Task: estimate the rVV10 result for TiVMn$_2$S$_8$ (space group No. 2) (P-1-ordered, unlike-pair fraction 33%) (remark: doubtful).
Answer: calculated band gap 0.00 eV